First-principles data

Formula, Case, Functional, Remark, Result
"hydroxylated (-111) surface of monoclinic HfO2 (2.3 terminal OH/nm², 2.3 bridging OH/nm², 2.3 H2O/nm²)", "O atom (in C5HF6O2; bonded to C, and to Hf of the surface) of reacted hexafluoroacetylacetone (enol) (split into C5HF6O2 (on Hf) and H (on O)), 0.76 nm⁻² coverage", r2SCAN ΔSCF on r2SCAN+rVV10 geometries, "its lab check passed, but had no case like this; other products may be lower", "O 1s core ionization energy (relative to the vacuum level of the surface with no adsorbate, calibrated using one experimental peak) 536.99 eV; O 1s core-level shift with respect to the substrate line 2.26 eV; initial-state O 1s chemical shift referenced to the substrate signal 1.53 eV; final-state contribution to the O 1s core-level shift relative to the substrate peak 0.73 eV"
bare amorphous Al2O3, "surface O atom (bonded to 2 Al, and to Zn of the adsorbate; 0.1 Å above the adsorbate-free surface's top heavy atom; one of 2 alike) beside reacted ZnEt2 (split into C2H5Zn (on O) and C2H5 (on Al)), coverage 0.90 per nm²", HSE06 ΔSCF on r2SCAN+rVV10 geometries, "its lab check passed, but had no case like this; one small patch, and a learned potential made the glass; other products may be lower", "O 1s core ionization energy (relative to the vacuum level of the surface with no adsorbate, calibrated using one experimental peak) 536.33 eV; O 1s core-level shift with respect to the substrate line -0.50 eV"
hydroxyl-covered β-Ga2O3(010) slab with 5.8 terminal and 5.8 bridging OH per nm² of surface, "surface O atom (bonded to H and Ga, and to Ga of the adsorbate; 0.3 Å below the adsorbate-free surface's top heavy atom; one of 2 alike) beside the adsorbed product of the step O-GaMe2* → O-Ga(CH2)* + CH4 (earlier: GaMe3 binds at O-H and loses Me as CH4), 0.73 nm⁻² coverage", PBEsol ΔSCF on r2SCAN+rVV10 geometries, "its lab check passed, but had no case like this; the product may have lower forms", "O 1s core ionization energy (relative to the vacuum level of the surface with no adsorbate, calibrated using one experimental peak) 537.63 eV; O 1s core-level shift with respect to the substrate line 1.86 eV"
hydroxylated (0001) slab of hexagonal La2O3 (OH coverage: 10.0 nm⁻²), "surface O atom (bonded to H and 2 La, and to Ta of the adsorbate; donating an H bond to O; level with the adsorbate-free surface's top heavy atom) beside the adsorbed product of the step O-H* + Ta(NtBu)(NEt2)3 → O-Ta(NtBu)(NEt2)2* + HNEt2, 0.83 nm⁻² coverage", HSE06 ΔSCF on r2SCAN+rVV10 geometries, "its lab check passed, but had no case like this; one of several forms of this termination; the surface is metastable, as it has a lower form; the product may have lower forms; a little less sure, as it converged slowly", "O 1s core ionization energy (relative to the vacuum level of the surface with no adsorbate, calibrated using one experimental peak) 534.53 eV"
hydroxylated monoclinic ZrO2 (-111) facet with 4.5 μ-OH groups per nm², "surface O atom (bonded to H and Zr; accepting an H bond from O; 0.4 Å above the adsorbate-free surface's top heavy atom) beside intact adsorbed EtCOOH, 0.75 nm⁻² coverage", r2SCAN ΔSCF on r2SCAN+rVV10 geometries, "its lab check passed, but had no case like this; at best metastable, as a reacted form is lower; a bond of the surface opens", "O 1s core ionization energy (relative to the vacuum level of the surface with no adsorbate, calibrated using one experimental peak) 536.43 eV; O 1s core-level shift with respect to the substrate line 1.77 eV; initial-state O 1s chemical shift referenced to the substrate signal 0.48 eV; final-state contribution to the O 1s core-level shift relative to the substrate peak 1.29 eV"
α-cristobalite SiO2(101) with 4.9 single silanols per nm², "O atom (in C5H5O3Ru; bonded to O and C; one of 2 alike) of the adsorbed product of the step O-Ru(C5H5)* + O3 → O-Ru(C5H5O3)* (earlier: RuCp2 binds at O-H and loses Cp as CpH), coverage 0.61 per nm²", r2SCAN ΔSCF on r2SCAN+rVV10 geometries, "its lab check passed, but had no case like this; the product may have lower forms", "O 1s core ionization energy (relative to the vacuum level of the surface with no adsorbate, calibrated using one experimental peak) 539.11 eV; O 1s core-level shift with respect to the substrate line 1.14 eV; initial-state O 1s chemical shift referenced to the substrate signal 1.70 eV; final-state contribution to the O 1s core-level shift relative to the substrate peak -0.56 eV"
"TiO2(110) (rutile, clean surface)", "surface O atom (bonded to 3 Ti, and to Ti of the adsorbate; 1.2 Å below the adsorbate-free surface's top heavy atom) beside the adsorbed product of the step TiCl4 → TiCl3* + Cl*, 0.87 nm⁻² coverage", PBEsol ΔSCF on r2SCAN+rVV10 geometries, "its lab check passed, but had no case like this; the product may have lower forms", "O 1s core ionization energy (relative to the vacuum level of the surface with no adsorbate, calibrated using one experimental peak) 536.19 eV; O 1s core-level shift with respect to the substrate line 0.07 eV"